Calculated properties

scalar-relativistic r2SCAN run on pair of neutral F and Bi atoms in vacuum, lowest-energy state found, classical scattering from the repulsive branch, Bi incident on F at rest, as a function of laboratory energy (remark: not checked against measurements) finished: nuclear stopping cross-section ε_n at an incident energy of 1200 eV = 652 eV Å², nuclear stopping cross-section ε_n at an incident energy of 3600 eV = 1200 eV Å², nuclear stopping cross-section ε_n at an incident energy of 12000 eV = 2040 eV Å², nuclear stopping cross-section ε_n at an incident energy of 36000 eV = 2980 eV Å²